1. Na3SbTeSe3 in R3m, No. 160, (02-21) surface plane: r²SCAN+rVV10 (remark: may be polar) surface energy σ 0.46 J/m²
2. Mg2NiRh5Si2 in P4/mbm, No. 127, (110) surface plane: DFT (PBEsol) surface energy σ 1.80 J/m²